r2SCAN gives orthorhombic Li2PO2N (Cmc21, No. 36) an electron mass (along a) of 0.57 m_e, an electron mass (along b) of 0.60 m_e and an electron mass (along c) of 0.63 m_e.
r²SCAN+rVV10 gives triclinic C13H14BN3O (P1, No. 1) an electron mass (at 20° from [10−1]) of 1.6 m_e, an electron mass (at 12° from b) of 4.7 m_e and an electron mass (at 9° from [1−11]) of 10 m_e.
r²SCAN+rVV10 predicts that rhombohedral yttrium silver hafnium selenide Y3Ag3HfSe8 (R-3m, No. 166) has an electron mass (in the ab plane) of 0.68 m_e and an electron mass (along c) of 2.6 m_e.
r²SCAN+rVV10 predicts that trigonal nickel gallium sulfide NiGa2S4 (P-3m1, No. 164) has an electron mass (in the ab plane) of 1.6 m_e and an electron mass (along c) of 2.4 m_e.